Simulation summary

According to scalar-relativistic r2SCAN, the Ne + I system (two neutral atoms in free space) (state: lowest found, ratio: interaction energy / unscreened nuclear repulsion energy) (remark: not checked against measurements) has a screening function (0.5 Å apart) of 0.0675, a screening function (0.6 Å apart) of 0.0468, a screening function (0.7 Å apart) of 0.0338, a screening function (0.8 Å apart) of 0.0245, a screening function (0.9 Å apart) of 0.0172 and a screening function (1 Å apart) of 0.0119.

According to LC-ωPBE-D3(BJ)/SMD//B3LYP-D4 with no outer waters, [Pd(NH₃)₂(H₂O)₂]^2+ + NH₃ <=> [Pd(NH₃)₃(H₂O)]^2+ + H₂O (aqueous) (remark: the same calculation in ωB97M-V/SMD missed its lab check; the method's mean absolute error on like measurements is 8.8 log units) has a log10 of the binding constant at 25 °C of 12.4.

According to PBE0-D3(BJ)//ωB97X-D3(BJ), the gas-phase dissociation Si(NMe2)(OMe)3 → Si(NMe2)(OMe)2 + OCH3 (remark: not checked against measurements) has a bond dissociation energy at 0 K of 4.95 eV.

At the LDA level, rutile TiO2 with 1 Al for Ti and 1 Ta for Ti in 8 formula units (lowest arrangement found, (101) film clamped to the lattice of IrO2, space group P1, the ideal rutile cell's axes) (remark: not checked against measurements; for one orientation of the dopants) shows a lattice constant a of 4.599 Å, a lattice constant b of 4.440 Å, a lattice constant c of 2.937 Å, a volume per formula unit of 29.98 Å³ and a largest deviation of a cell angle from 90° of 0.4 degrees.

At the PBEsol level, (La, Ga) co-substituted perovskite SrTiO₃ (1 La on Sr sites and 1 Ga on Ti sites per 8 formula units) (SG P1, 1 SQS cell, unstressed, pc axes a ≤ b ≤ c) (remark: the same calculation in r2SCAN+rVV10 missed its lab check; functionals disagree on how polar it is; the cell is polar, so this may be a frozen ferroelectric's response; omits the quantum motion that keeps real SrTiO3 non-polar) shows a soft-mode frequency along a of 63 cm-1, a soft-mode frequency along b of 35 cm-1, a soft-mode frequency along c of 35 cm-1, a soft-mode share of the ionic permittivity along a of 0.31, a soft-mode share of the ionic permittivity along b of 0.22 and a soft-mode share of the ionic permittivity along c of 0.37.

At the transition-state theory with Eckart tunneling on r2SCAN-D4//ωB97X-D3(BJ) level, the homogeneous gas reaction in which MoO₂Br₂ and Al(C₂H₅)₃ swap ligands to yield MoO₂(C₂H₅)Br and Al(C₂H₅)₂Br (remark: not checked against measurements; overstated, as the saddle lies below the reactants) shows a log10 of the rate constant in cm³ molecule⁻¹ s⁻¹ (100 °C, high-pressure limit) of -10.2, a log10 of the rate constant in cm³ molecule⁻¹ s⁻¹ (200 °C, high-pressure limit) of -11.4, a log10 of the rate constant in cm³ molecule⁻¹ s⁻¹ (300 °C, high-pressure limit) of -12.3 and a log10 of the rate constant in cm³ molecule⁻¹ s⁻¹ (400 °C, high-pressure limit) of -12.8.

At the r2SCAN + transition-state theory level, an interstitial H2 molecule in amorphous In-Ga oxide (In:Ga = 1:5) (mean over sites beside voids) (remark: a learned potential made the glass; not checked against measurements) shows a log10 of the lowest-barrier hop's rate per second (charge 0, from H2 to one H on metal and a hydroxyl, at 100 °C) of 2.2, a log10 of the lowest-barrier hop's rate per second (charge 0, from H2 to one H on metal and a hydroxyl, at 250 °C) of 5.0 and a log10 of the lowest-barrier hop's rate per second (charge 0, from H2 to one H on metal and a hydroxyl, at 400 °C) of 6.6.

At the ωB97X-D3(BJ) level, gaseous Hf(NMe2)3(NEtMe) (name: tris(dimethylamido)(ethylmethylamido)hafnium) shows a zero-point energy of 9.680 eV.

At the PBE0-D3(BJ)/SMD//B3LYP-D4 level, the cleavage of the Si–O bond by aqueous OH⁻ in the Si(OH)₃-OSi(OH)₃ cluster model of SiO₂ (no further explicit waters, etchant at 1 mol/L, associative path) (remark: this method missed its lab check; with so few waters the separated reactants lie too high, so the etchant seems too reactive) shows a Gibbs energy barrier at 25 °C (largest rise from the reactants or any minimum reached first) of 41.9 kJ/mol and a log10 of the Eyring rate per bond in s⁻¹ (25 °C, 1 mol/L of etchant) of 5.5.

According to HSE06 on r2SCAN+rVV10 geometries, a 5-layer stack of BN in Ab Bc Ca Ab Bc stacking (atomic planes listed from the bottom, A/B/C for anions and a/b/c for cations) (remark: not checked against measurements) has a mean electrostatic potential at layer 2's atoms minus layer 1's (from the bottom) of 133.6 mV, a mean electrostatic potential at layer 3's atoms minus layer 2's (from the bottom) of 119.0 mV, a mean electrostatic potential at layer 4's atoms minus layer 3's (from the bottom) of 116.6 mV and a mean electrostatic potential at layer 5's atoms minus layer 4's (from the bottom) of 92.0 mV.

At the HSE06 level, fluorine on the oxygen site in α-quartz silicon(IV) oxide (overall spin moment 1 μB when the defect charge is 0, 0 μB when it is -1, metastable arrangement when it is 0) (remark: one charge is never the lowest (negative U); it has rearranged away from the named sites; such values missed their lab check) shows a relaxation energy (charge 0, from the geometry of charge -1) of 2.75 eV and a relaxation energy (charge -1, from the geometry of charge 0) of 3.04 eV.

According to RPBE ΔSCF on r2SCAN+rVV10 geometries, a Cl atom (bonded to Si, and to Ru of the surface) of intact adsorbed SiCl2 on bare Ru(0001) (coverage 0.99 per nm²) (remark: not checked against measurements; at best metastable, as a reacted form is lower) has a core-level Cl 2p3/2 binding-energy shift (relative to Cl bonded to Si in gaseous SiCl2, after adding the adsorbate-free surface's work function) of -2.43 eV.